optB88-vdW//rev-vdW-DF2 predicts that the splitting of surface-bound CH3C(O)2CHC(CH3)O into surface-bound acac and one O adatom on the (111) face of platinum (acac: acetylacetonate) (remark: the same calculation in rev-vdW-DF2 missed its lab check) has an activation barrier from the adsorbed reactant of 0.67 eV.